[HSE06@PBE] SiO2 (silica) (space group I-4), (110)-oriented surface, 18.8 Å thick: calculated band gap Eg = 5.60 eV; vs lab value: bulk SiO2 (amorphous, fused silica): band gap = 9.0 eV (298 K)
[LDA] 4H-tin disulfide, two-dimensional crystal, 1L nanosheet (remark: doubtful: it includes the strain energy of another functional's geometry): formation energy per atom = -0.47 eV/atom
[PW91] GaAl2P3 (space group P1): calculated max. energy gap near EF = 1.736 eV, calculated energy of the lowest unoccupied state relative to the highest occupied state = 1.736 eV
[PBEsol] IrO2 (iridium oxide) (space group P42/mnm), (001)-oriented surface, 6.3 Å thick: E_surf = 2.59 J/m²